DFT results

amorphous InGaZnO_x (In/Ga/Zn molar ratio 5/1/6), O atom (neighbours Zn at 1.88 Å (which has 3 O), Zn at 1.95 Å (5 O), Zn at 2.03 Å (4 O), In at 2.18 Å (5 O)), quenched structure 5, no defects, broadening of 1 eV, energy axis shifted so the ZnO peak matches experiment / r2SCAN with a full core hole (remark: such values missed their lab check; a learned potential made the glass) / E_peak (O K-edge XAS, peak 5 of 5): 545.2 eV
In-Zn-O in the amorphous phase (In:Zn at. ratio 1:2), O atom (neighbours Zn at 1.99 Å (which has 3 O), Zn at 2.01 Å (4 O), In at 2.14 Å (5 O), In at 2.19 Å (6 O); 3.48 Å from the defect) at an O vacancy (charge +2; the missing O was bonded to 2 In and 1 Zn; nearest metals In at 2.1 Å, Zn at 2.2 Å, In at 2.3 Å, Zn at 2.6 Å and Zn at 3.2 Å), convolved with a 1 eV broadening function, energies calibrated on the observed peak of ZnO / LAK with a full core hole on r2SCAN geometries (remark: such values missed their lab check; a learned potential made the glass) / E_peak (O K-edge XAS, peak 5 of 5): 545.1 eV